Calculated properties

* In-Ga-Zn oxide (amorphous, 10:1:1 metal atomic ratio), O atom (bonded to 3 In and 1 Ga; 2.98 Å from the defect) at interstitial H (charge +1; as a hydroxyl; nearest metals In at 2.6 Å, Ga at 2.7 Å, In at 2.7 Å, In at 3.3 Å and In at 3.4 Å): r2SCAN meta-GGA (remark: not checked against measurements; a learned potential made the glass; includes a lasting rearrangement of the glass; without the cell's charged background, about 0.2 eV higher per unit of positive charge; with the core hole its sign may differ) initial-state O 1s binding-energy shift (relative to its element's mean in the defect-free film) 0.39 eV, initial-state O 1s binding-energy shift (relative to the same atom without the defect) 0.11 eV
* Si(110), with one H on each top Si atom, etch step (*Si)(*SiH)2Si(CH3) + HCl(g) → (*Si)(*SiH)SiCl(CH3) + *SiH2 (HCl breaking the Si-Si chain bond), 1.25 nm² cell: HSE06-D3(BJ)//r²SCAN+rVV10 with a CCSD(T) cluster correction (remark: not checked against measurements) adsorption energy before reaction (negative if bound) -0.15 eV, reaction energy (from the separated reactants to the product) 1.44 eV
* gas-phase protolysis Ni(Me-amd)2 + N2H4 → Ni(Me-amd)(NH2NH) + HMe-amd, HMe-amd: N,N'-dimethylacetamidine, Me-amd: N,N'-dimethylacetamidinate: ωB97M-V//ωB97X-D3(BJ) Eckart tunneling factor at the highest transition state (100 °C) 1, Eckart tunneling factor at the highest transition state (200 °C) 1, Eckart tunneling factor at the highest transition state (300 °C) 1, Eckart tunneling factor at the highest transition state (400 °C) 1
* AlI$_{3}$ on Al/Ir-terminated IrAl(110) with 2.9 preadsorbed PF$_{3}$ per nm², A = 1.02 nm²: rev-vdW-DF2 (remark: an adsorbed state may be short-lived) net Bader charge on the adsorbate 0.48 e, work function change on adsorption -0.01 eV, highest harmonic wavenumber of the adsorbate 415 cm-1
* gaseous MoF5(hmds)⁺, doublet, cation of: (bis(trimethylsilyl)amido)pentafluoromolybdenum: ωB97X-D3(BJ) (remark: the ion is at best metastable) Mo-F distance (center to ligand) 1.802 Å, Mo-N distance 2.078 Å, smallest F-Mo-F angle 89 degrees, largest F-Mo-F angle 174 degrees, smallest F-Mo-N angle 86 degrees, largest F-Mo-N angle 180 degrees
* CH$_{3}$CH$_{2}$I(ads) on Cl-precovered Mo(110) with an Cl areal density of 8.9 × 10^14 cm⁻², A = 1.12 nm²: RPBE//rev-vdW-DF2 (remark: the same calculation in rev-vdW-DF2 missed its lab check on clean surfaces; it binds differently on the clean surface) change in adsorption energy from the clean surface (positive if weaker) 0.78 eV
* In-Ga-Zn oxide (amorphous, 1:3:2 metal atomic ratio), O atom (bonded to 1 In, 1 Ga and 1 Zn; 2.81 Å from the defect) at interstitial H (charge +1; as a hydroxyl; nearest metals Zn at 2.2 Å, Zn at 2.4 Å, In at 2.6 Å, Zn at 2.6 Å and Ga at 2.9 Å): r2SCAN meta-GGA (remark: such values missed their lab check; a learned potential made the glass) quadrupole coupling C_Q of ¹⁷O 4.95 MHz, field-gradient asymmetry η 0.12
* ZnSe (F$\bar{4}$3m, cubic), arsenic on the selenium sublattice at the Zn-core 30° Shockley partial dislocation, Burgers vector 1/6⟨112⟩, line along ⟨110⟩, glide plane (111), core structure: glide set, unreconstructed, one defect per 16.0 Å of line: r2SCAN meta-GGA (remark: this method missed its lab check in Si; includes the potential of a charged line, which depends on the cell) binding energy to the dislocation (positive if they attract, charge -1) 0.68 eV
* In-Ga-Zn oxide (amorphous, 1:2:1 metal atomic ratio), metal atom (of those within 4 Å) whose 1s level changes most at an O vacancy (charge +2): r²SCAN ΔSCF (remark: not checked against measurements; a learned potential made the glass; without the cell's charged background, about 0.2 eV higher per unit of positive charge; some sites include a lasting rearrangement of the glass) core-level Zn 2p binding-energy shift (relative to its element's mean in the defect-free film, mean over 12 sites where that is Zn) 0.69 eV, core-level Zn 2p binding-energy shift (relative to its element's mean in the defect-free film, lowest of 12 sites where that is Zn) -0.25 eV, core-level Zn 2p binding-energy shift (relative to its element's mean in the defect-free film, highest of 12 sites where that is Zn) 1.10 eV, core-level Zn 2p binding-energy shift (relative to its element's mean in the defect-free film, mean over the 6 sites where it's bonded to 3 O) 0.83 eV, core-level Zn 2p binding-energy shift (relative to its element's mean in the defect-free film, mean over the 6 sites where it's bonded to 4 O) 0.55 eV
* bilayer of a-Al$_{2}$O$_{3}$ on top of a-SiO$_{2}$, O vacancy (charge 0; 2.9 Å into the amorphous SiO2 from the interface; nearest its centre are Si at 1.2 Å, Si at 1.3 Å and O at 2.3 Å) in a stack: PBEsol on HSE06 geometries (remark: atoms' shifts narrowly missed their lab check; one small model of the interface) initial-state Si 2p binding-energy shift caused by the defect (one atom 1.2 Å from the defect's centre) 0.15 eV, initial-state Si 2p binding-energy shift caused by the defect (one atom 1.3 Å from the defect's centre) 0.25 eV, initial-state O 1s binding-energy shift caused by the defect (one atom 2.3 Å from the defect's centre, the 3rd highest in value of 3 sorts there) 0.05 eV, initial-state O 1s binding-energy shift caused by the defect (one atom 2.3 Å from the defect's centre, the 2nd highest in value of 3 sorts there) 0.25 eV, initial-state O 1s binding-energy shift caused by the defect (one atom 2.3 Å from the defect's centre, the highest in value of 3 sorts there) 0.38 eV, initial-state O 1s binding-energy shift caused by the defect (one atom 2.4 Å from the defect's centre) 0.31 eV
* InF$_{3}$ surface with (01$\bar{1}$2) orientation, ligand transfer F* + HI → I* + HF, which hands I to a top In atom (originally bonded to 6 F), cell area 1.17 nm²: rev-vdW-DF2//r²SCAN+rVV10 (remark: r2SCAN+rVV10 missed its lab check on barriers) activation barrier (from the adsorbed state) 0.16 eV, transition-state energy (relative to the separated reactants) -0.20 eV, reverse barrier (from the adsorbed products) 0.87 eV
* CuCl surface with (110) orientation, reaction Cu* + Cl* + TMEDA(g) → Cu vacancy + CuCl(TMEDA)(g) (TMEDA = tetramethylethylenediamine) at a top Cu atom (originally bonded to 3 Cl), cell area 1.60 nm²: r²SCAN+rVV10 (remark: not checked against measurements; the whole slab distorted, so it may not be the real surface) overall reaction energy per atom removed 0.65 eV
* HF-mediated Si–O bond scission in the SiO$_{2}$ model cluster Si(OH)$_{2}$F-OSiH$_{3}$ in water, 4 added explicit waters, c(etchant) = 1 mol/L, along the associative path: ωB97M-V/SMD//B3LYP-D4 (remark: this method missed its lab check) Gibbs energy of the reactant complex relative to the separated reactants (25 °C) 26.6 kJ/mol, Gibbs energy of the first transition state relative to the separated reactants (Si-F forms, 25 °C) 37.6 kJ/mol, Gibbs energy of the first intermediate relative to the separated reactants (adduct, 25 °C) 15.7 kJ/mol, Gibbs energy of the second transition state relative to the separated reactants (H transfer, 25 °C) 38.6 kJ/mol, Gibbs energy of the second intermediate relative to the separated reactants (adduct, 25 °C) 34.9 kJ/mol, Gibbs energy of the product complex relative to the separated reactants (25 °C) 15.5 kJ/mol
* adjacent substitutional niobium (on the tungsten site) and fluorine (on the sulfur site) in free-standing monolayer 2H-WS$_{2}$: HSE06 hybrid DFT (remark: such values missed their lab check) transition level above valence band (0/-1) 2.16 eV, transition level below conduction band (0/-1) 0.20 eV, transition level relative to the vacuum level (0/-1) -3.95 eV
* In-Ga-O in the amorphous phase (In:Ga at. ratio 1:2), In atom (bonded to 5 O; to 6 O without the defect; 3.23 Å from the defect) at an O vacancy holding two H (charge 0; as two H on metals; the missing O was bonded to 2 Ga; nearest metals Ga at 1.7 Å, Ga at 1.9 Å, Ga at 2.6 Å, In at 3.4 Å and In at 3.5 Å): r2SCAN meta-GGA (remark: such values missed their lab check, which had only other elements; a learned potential made the glass; includes a lasting rearrangement of the glass) quadrupole coupling C_Q of ¹¹⁵In 279 MHz, field-gradient asymmetry η 0.30
* ScN (Fm-3m), in shear on (111) along [11-2], other stresses relaxed: RPBE (remark: past the first instability in r2SCAN) true shear stress (at 10.5% shear strain) 14.6 GPa, true shear stress (at 14% shear strain) 19.0 GPa, true shear stress (at 17.5% shear strain) 23.0 GPa, true shear stress (at 21% shear strain) 26.5 GPa, true shear stress (at 24.5% shear strain) 29.4 GPa, true shear stress (at 28% shear strain) 31.7 GPa